Computed values

According to r2SCAN, Ga3CuIr4 (space group I4/mmm) has an atomic volume of 14 Å³/atom.

According to r2SCAN, CrB-type ScSi (space group Cmcm) has an atomic volume of 18 Å³/atom.